{"formula": "amorphous SiO2 with 4.1 OH per nm²", "case": "reaction CF3COOH → O2CCF3* + H* (opening one of the surface's Si-O bonds), 1.45 nm² cell, gas at 10 Pa", "xc": "transition-state theory on r²SCAN+rVV10", "remark": "this method missed its lab check on sticking probabilities; a lower path may exist; one patch of a glass that a learned potential made; the slab has a lower form; with estimated vibrations", "log10 of the prefactor of the reaction from the adsorbed state in s⁻¹ (250 °C)": 11.6, "log10 of the rate constant of the reaction from the adsorbed state in s⁻¹ (250 °C)": -2.1}